Computed values

DFT (PBEsol) run on La₄Ir intermetallic (Pbcm, #57), (104)-oriented surface finished: surface formation energy = 0.80 J/m2
r²SCAN+rVV10 run on (130) ordered Hf₂In₂.₅Al₀.₅ surface (P4/m, #83) finished: surface formation energy = 1.61 J/m2
DFT (r2SCAN) run on alpha-titanium (P6₃/mmc, #194), non-spin-polarized finished: enthalpy of formation = 0.02 eV per atom
r²SCAN with the RPA's correction run on CaPt3 (Pm-3m) finished: mean formation energy of a set of vacancies (RPA-corrected) = 1.15 eV